Calculated properties

vanadium molybdenum nitride (VMoN₂) (space group P3̄m1); GGA-PBE; D(E) averaged from about 0.2 eV below to about 0.2 eV above EF 0.488 states/eV per atom
lanthanum copper iodide (La₂Cu₂I) (space group P6̄m2); GGA-PBEsol; D(E) averaged from about 0.2 eV below to about 0.2 eV above EF 0.795 states/eV per atom
intermetallic FeCo₄Ni (space group P3m1), (0001) biaxial strain, ε = -0.5%; optB88-vdW; D(E) averaged from about 0.2 eV below to about 0.2 eV above EF 0.964 states/eV per atom; near-EF spin polarization -57.75 %; maximum spin magnetic moment on a single atom 2.315 μ_B; E_strained − E_unstrained 0.754 meV per atom; average in-plane stress (σxx + σyy)/2 (tensile > 0) -2.134 GPa
Nb (space group Im-3m); GGA-PBE; D(E) averaged from about 0.2 eV below to about 0.2 eV above EF 1.555 states/eV per atom; Fermi velocity averaged over the Fermi surface 5.477 10⁵ m/s
titanium vanadium germanide (TiVGe₄) (space group F222), (001) biaxial strain, ε = -2.4%; LDA; D(E) averaged from about 0.2 eV below to about 0.2 eV above EF 0.362 states/eV per atom; average in-plane stress (σxx + σyy)/2 (tensile > 0) -6.976 GPa
iron nickel bromide (FeNiBr₄) (space group C2/m), fixed FeNiCl₄ cell; rev-vdW-DF2; D(E) averaged from about 0.2 eV below to about 0.2 eV above EF 0.775 states/eV per atom; near-EF spin polarization -91.91 %; maximum spin magnetic moment on a single atom 3.436 μ_B
fcc Ir (space group Fm-3m); r²SCAN; D(E) averaged from about 0.2 eV below to about 0.2 eV above EF 0.838 states/eV per atom; Fermi velocity averaged over the Fermi surface 8.433 10⁵ m/s
Sn₂GePb₅ (space group Pmm2); GGA-PBE; D(E) averaged from about 0.2 eV below to about 0.2 eV above EF 0.227 states/eV per atom
cobalt nickel silicide (Co₃NiSi₄) (space group R3); r2SCAN+rVV10; D(E) averaged from about 0.2 eV below to about 0.2 eV above EF 0.374 states/eV per atom
Ca2In3As3 (space group P4mm), -0.5% uniaxial strain along [110]; GGA-PBEsol; D(E) averaged from about 0.2 eV below to about 0.2 eV above EF 0.282 states/eV per atom; E_strained − E_unstrained 0.101 meV per atom; σ (uniaxial, tension positive) -0.327 GPa
Pb₂Si₃C₃Sn₂ (space group P3m1); rVV10; D(E) averaged from about 0.2 eV below to about 0.2 eV above EF 0.373 states/eV per atom
ScGaSb2 (space group C2221); GGA-PBEsol (remark: doubtful); D(E) averaged from about 0.2 eV below to about 0.2 eV above EF 0.250 states/eV per atom
TiMo3N2 (space group Imm2), +1.5% shear strain between [010] and [100]; r²SCAN; D(E) averaged from about 0.2 eV below to about 0.2 eV above EF 0.340 states/eV per atom; E_strained − E_unstrained 1.469 meV per atom; τ 2.656 GPa
ordered In₀.₇₅Ga₀.₂₅Te₀.₇₅Se₀.₂₅ (space group Immm), under uniaxial strain of +2.4% in the [100] direction; r2SCAN+rVV10; D(E) averaged from about 0.2 eV below to about 0.2 eV above EF 0.395 states/eV per atom
tantalum molybdenum telluride (TaMoTe₄) (space group P6̄m2), (0001) biaxial strain, ε = +2.4%; LDA; D(E) averaged from about 0.2 eV below to about 0.2 eV above EF 0.502 states/eV per atom; E_strained − E_unstrained 11.97 meV per atom; average in-plane stress (σxx + σyy)/2 (tensile > 0) 3.517 GPa
manganese zinc sulfide (Mn₂ZnS₃) (space group Immm); SCAN (remark: not the ground state); D(E) averaged from about 0.2 eV below to about 0.2 eV above EF 0.167 states/eV per atom; near-EF spin polarization 24.37 %; maximum spin magnetic moment on a single atom 4.386 μ_B
SiGa (space group P6₃mc), pressurized to 2 GPa; r²SCAN; D(E) averaged from about 0.2 eV below to about 0.2 eV above EF 0.359 states/eV per atom; Fermi velocity averaged over the Fermi surface 9.593 10⁵ m/s
La2PtSi6 (space group Amm2), -0.8% biaxial strain in the (001) plane; GGA-PBE; D(E) averaged from about 0.2 eV below to about 0.2 eV above EF 0.340 states/eV per atom
WGeSi (space group Cm), +3% uniaxial strain along [010]; LDA; D(E) averaged from about 0.2 eV below to about 0.2 eV above EF 0.164 states/eV per atom
Mn₂P (dimanganese phosphide) (space group P6̄2m), ferromagnetic order; GGA-PBE (remark: doubtful: the average over energy may be far from the value at the Fermi level itself, and can even change the other way); D(E) averaged from about 0.2 eV below to about 0.2 eV above EF 0.857 states/eV per atom
Hf2ZrCN2 (space group I4/mmm), -1.6% biaxial strain in the (001) plane; WC; D(E) averaged from about 0.2 eV below to about 0.2 eV above EF 0.237 states/eV per atom
intermetallic LiCd (space group P6̄m2); GGA-PBE; D(E) averaged from about 0.2 eV below to about 0.2 eV above EF 0.416 states/eV per atom; Fermi velocity averaged over the Fermi surface 9.481 10⁵ m/s
cadmium tin sulfide (CdSnS₂) (space group P4mm); LDA (remark: doubtful); D(E) averaged from about 0.2 eV below to about 0.2 eV above EF 0.207 states/eV per atom
intermetallic MgAg₂Au (space group Fm3̄m); r²SCAN; D(E) averaged from about 0.2 eV below to about 0.2 eV above EF 0.283 states/eV per atom; Fermi velocity averaged over the Fermi surface 12.97 10⁵ m/s